Simulation summary

When Heusler GaMnRu2 (Fm-3m) is calculated with HSEsol, the volume is 13.0 A^3/atom. We ran vdW-DF-cx on TlBiS2 (R-3m) and found that its calculated energy band gap is 0.30 eV. Measurements on it find a band gap of 0.4 eV.